When NaVWO6 (P312) is calculated with HSE, the computed least direct gap is 3.37 eV. We ran r²SCAN on LiLaGeO4 (I-4, #82) and found that its computed least direct gap is 5.34 eV. We ran HSE on CuO (P42/m, #84) and found that its band gap by HSE06 is 2.08 eV. We ran GGA-PBE on Hg2GaF5 (Immm) and found that its density is 7.30 g/cm³, its energy above competing phases is 0 meV/atom and its cohesive energy is 2.99 eV/atom. We ran r²SCAN on BaCaZn2Si2 (P-6m2, #187) and found that its magnetic moment is 0.00 μB/atom. We ran r²SCAN on Mn2Ge (P63/mmc, #194) and found that its density is 6.85 g/cm³, its energy above competing phases is 42 meV/atom, its cohesive energy is 3.59 eV/atom and its states at Fermi level is 0.53 per eV per atom. We ran r2SCAN+D3 on Hg4I7Br (Pmm2, #25) and found that its formation energy is -0.36 eV/atom. We ran r2SCAN+U+rVV10 on CsW2Cl7 (I4/mmm, #139) and found that its formation energy is -1.14 eV/atom.